Computed values

With rev-vdW-DF2, we obtain for the elementary step WCl$_6$(ads) + Si(ads) → WCl$_5$(ads) + SiCl(ads) on Si-terminated tetragonal WSi$_2$(112) at a precoverage of 14.5 Si nm⁻² (cell cross-section 1.24 nm^2) (remark: the surface itself rearranges; the search may have missed a lower arrangement of the layer) a TS W···Cl distance (bond cleavage) of 2.71 Å, a Cl···Si distance in the TS geometry (bond making) of 2.29 Å, an absolute value of the transition-state imaginary frequency, frozen slab of 27 cm-1, a q$_{ads}$(TS), net Bader charge of -0.99 e and a ZPE correction to E$_a$,fwd of -0.02 eV.